{"formula": "TaSi", "sg": "Immm", "case": "(011) surface, ending in Si over Ta", "xc": "DFT-r2SCAN", "outer atoms move out from slab middle (Si) [Å]": 0.09}
{"formula": "Co₃YO₆", "sg": "#12", "case": "point defect Hᵢ", "xc": "DFT-HSE06", "transition level above valence band (+1/0) [eV]": 2.18, "transition level below conduction band (+1/0) [eV]": 1.99}
{"formula": "BiLuO₃", "sg": "#15", "case": "point defect Bi(Lu), Wyckoff 4c, x = 0.25, y = 0.25, z = 0, in the chemical potential limit that most favors the defect", "xc": "r2SCAN with HSE06 band edges", "remark": "further charges may be stable", "formation energy with Fermi level in mid gap [eV]": 0.54}
{"formula": "AlZrAu₂ (111) surface", "sg": "#225", "case": "outermost layer Al, subsurface Au", "xc": "DFT-r2SCAN", "work function [eV]": 4.7}
{"formula": "Sr2ScGaTe5", "sg": "Cmc21", "case": "(010) surface, ending in ScTe over Te", "xc": "r2SCAN+rVV10", "outer atoms move out from slab middle (Sc) [Å]": -0.37, "outer atoms move out from slab middle (Te) [Å]": 0.10}
{"formula": "Sr₁₃Si₁₄O (100) surface", "sg": "#12", "case": "outermost layer 2 Sr, subsurface Sr", "xc": "DFT-r2SCAN", "outer atoms move out from slab middle (Sr) [Å]": -0.06}
{"formula": "Cr₂B", "sg": "#140", "case": "isolated Al solute atom", "xc": "DFT-r2SCAN", "remark": "it replaces Cr", "heat of solution at saturation [eV]": 0.60, "change of volume [Å³ per solute atom]": 2.8}
{"formula": "Mg₂Si₂As₃P (30-1) surface", "sg": "#5", "case": "outermost layer As, subsurface Mg₂Si₂AsP, from the bulk band edges", "xc": "DFT-HSE06", "electron affinity [eV]": 3.9}